First-principles data

formula & symmetry & system & theory & remark & result & experiment \\
\hline
ScNi$_{8}$P$_{2}$ & C2/m & - & PBEsol & without LO-TO splitting & highest zone-center phonon frequency 459 cm⁻¹ & - \\
pentacopper silicide & P-62m & (10-10)-oriented surface, 15.2 Å thick & LDA & - & density of states within about 0.2 eV of the Fermi level 0.347 states/eV per atom & - \\
Ca2Ir2Ni & Immm & (100) surface, 8.7 Å film & v2-sregTM & doubtful & density of states within about 0.2 eV of the Fermi level 0.858 states/eV per atom & - \\
SrRuIrO$_{6}$ & P312 & - & HSE06 & doubtful & theoretical band gap 1.5 eV & - \\
YZn2Ga2 & P4/nmm & (100) surface, 8.1 Å film & HSE06 & - & theoretical band gap 0.0 eV & - \\
Na$_{4}$GaI$_{5}$ & C2/m & (110)-oriented surface, 8.6 Å thick & r2SCAN+SOC & - & ionization potential 5.5 eV & - \\
Ta$_{3}$Ru$_{4}$Al & P4/mmm & Zn$_\text{Al}$, site fraction 1/4 & HSE06 & - & substitution energy 1.2 eV & - \\
monoclinic zinc molybdate & - & - & SOGGA11 & - & theoretical widest gap near the Fermi level 2.326 eV; theoretical gap between filled and empty levels 2.326 eV & band gap = 3.22 eV (wolframite) \\